{"compound": "La2CuThO6", "space_group": "P4/mmm, #123", "method": "r²SCAN", "largest atomic moment [μB]": 0.48, "magnetisation [T]": 0.00, "lead of parallel spins over the best other order [meV per magnetic atom]": -42}
{"compound": "CrIrTeO6", "space_group": "P4_2nm, #102", "method": "HSE06", "largest atomic moment [μB]": 2.43, "magnetisation [T]": 0.00, "lead of parallel spins over the best other order [meV per magnetic atom]": -2}
{"compound": "LiFe2Rh3O8", "space_group": "R-3m, #166", "method": "r2SCAN+U", "largest atomic moment [μB]": 3.69, "magnetisation [T]": 0.00, "lead of parallel spins over the best other order [meV per magnetic atom]": -28}
{"compound": "Cs2Rb8Cr11Te16", "space_group": "Cm, #8", "method": "r²SCAN", "largest atomic moment [μB]": 3.65, "magnetisation [T]": 0.03, "lead of parallel spins over the best other order [meV per magnetic atom]": -46}